DFT results

crystal	symmetry	case	method	remark	result
Cu3PSe4	P-43m	biaxial ε∥ = -0.5%, (001) plane	HSE	-	E_strained − E_unstrained 0.242 meV per atom; half-trace of the in-plane stress tensor (compression negative) -0.374 GPa
ordered Mg0.25Zn0.75Se0.5Te0.5	P3m1	biaxial ε∥ = -1.2%, (0001) plane	SevenNet-0 (machine-learned potential)	-	E_strained − E_unstrained 2.074 meV per atom; half-trace of the in-plane stress tensor (compression negative) -0.988 GPa
MoMgN2	P63/mmc	uniaxial strain ε = -2% along [0001]	GGA-PBEsol	-	E_strained − E_unstrained 6.401 meV per atom; uniaxial stress σ (positive in tension) -10.56 GPa
ordered Mg0.5Cd0.5Se	P-4m2	biaxial ε∥ = -1.5%, (100) plane	LDA	-	E_strained − E_unstrained 3.040 meV per atom; half-trace of the in-plane stress tensor (compression negative) -1.144 GPa
In2ScYN4	R-3m	+1.6% [0001] uniaxial strain, lateral dimensions fixed	MACE-MPA-0 (machine-learned potential)	-	E_strained − E_unstrained 2.209 meV per atom; uniaxial stress σ (positive in tension) 3.441 GPa
Mg6SSe2Te3	Pm	biaxial ε∥ = -2.4%, (100) plane	LDA	-	E_strained − E_unstrained 6.287 meV per atom; half-trace of the in-plane stress tensor (compression negative) -1.465 GPa
PdKCsCl4	Pmmm	biaxial ε∥ = +1.5%, (001) plane	LDA	-	E_strained − E_unstrained 1.438 meV per atom; half-trace of the in-plane stress tensor (compression negative) 0.511 GPa
NiO2F2	P-1	+2.4% [010] uniaxial strain, lateral dimensions fixed	rVV10	-	E_strained − E_unstrained 1.795 meV per atom; uniaxial stress σ (positive in tension) 2.074 GPa
monoclinic ZrO2	-	uniaxial strain ε = -3.6% along [010]	GGA-PBEsol	-	E_strained − E_unstrained 10.25 meV per atom; uniaxial stress σ (positive in tension) -7.603 GPa
HgCu2GeS2Te2	Fmm2	biaxial ε∥ = +1.6%, (010) plane	HSE	-	E_strained − E_unstrained 3.964 meV per atom; half-trace of the in-plane stress tensor (compression negative) 1.593 GPa
rocksalt BaO	Fm-3m	+1% (110) biaxial strain, out-of-plane dimension fixed	r²SCAN	-	E_strained − E_unstrained 1.897 meV per atom; half-trace of the in-plane stress tensor (compression negative) 1.681 GPa
α-HfBaP2O8	-	uniaxial strain ε = -1.5% along [001]	GGA-PBEsol	-	E_strained − E_unstrained 0.938 meV per atom; uniaxial stress σ (positive in tension) -1.335 GPa
Al4GaInP2As4	Cm	+3% (100) biaxial strain, out-of-plane dimension fixed	GGA-PBEsol	-	E_strained − E_unstrained 21.48 meV per atom; half-trace of the in-plane stress tensor (compression negative) 4.721 GPa
tetragonal TiPbO3	-	biaxial ε∥ = +1%, (110) plane	PET-MAD-S 1.6+D3(BJ) (machine-learned potential)	doubtful: it relaxed to a cell whose proportions differ from the given one's by over 8%	E_strained − E_unstrained 1.488 meV per atom; half-trace of the in-plane stress tensor (compression negative) 1.870 GPa
ordered InGa0.5Al0.5O3	P-6m2	+2.4% (0001) biaxial strain, out-of-plane dimension fixed	r²SCAN	-	E_strained − E_unstrained 17.15 meV per atom; half-trace of the in-plane stress tensor (compression negative) 9.904 GPa
YSH	P63/mmc	biaxial ε∥ = +2%, (11-20) plane	LDA	-	E_strained − E_unstrained 7.045 meV per atom; half-trace of the in-plane stress tensor (compression negative) 4.303 GPa
Zr3S2Se4	P-3m1	biaxial ε∥ = -1%, (0001) plane	r²SCAN+D3(BJ)	-	E_strained − E_unstrained 2.339 meV per atom; half-trace of the in-plane stress tensor (compression negative) -1.549 GPa
MnCaSi2O6	R-3	uniaxial strain ε = -1% along [11-20]	SevenNet-l3i5 (machine-learned potential)	-	E_strained − E_unstrained 0.443 meV per atom; uniaxial stress σ (positive in tension) -1.065 GPa
wurtzite SiC	-	uniaxial strain ε = -0.8% along [1-100]	GGA-PBEsol	-	E_strained − E_unstrained 1.048 meV per atom; uniaxial stress σ (positive in tension) -3.840 GPa
m-HfO2	-	uniaxial strain ε = -2.4% along [100]	PET-MAD-S 1.6 (machine-learned potential)	-	E_strained − E_unstrained 4.803 meV per atom; uniaxial stress σ (positive in tension) -5.342 GPa
BiAuSr2O6	C2/m	biaxial ε∥ = +0.8%, (010) plane	MACE-MPA-0+D3(BJ) (machine-learned potential)	-	E_strained − E_unstrained 0.844 meV per atom; half-trace of the in-plane stress tensor (compression negative) 1.089 GPa
ordered MgSe0.5Te0.5	P4/mmm	+1.12% shear, axes [100] and [001]	MS2	-	E_strained − E_unstrained 0.340 meV per atom; shear stress τ 0.415 GPa
CdCu2SiSSe3	Cm	uniaxial strain ε = +0.8% along [100]	r²SCAN+rVV10	-	E_strained − E_unstrained 0.316 meV per atom; uniaxial stress σ (positive in tension) 0.596 GPa
CuAu-ordered InCuS2	P-4m2	biaxial ε∥ = +1.5%, (110) plane	r²SCAN	-	E_strained − E_unstrained 2.082 meV per atom; half-trace of the in-plane stress tensor (compression negative) 1.041 GPa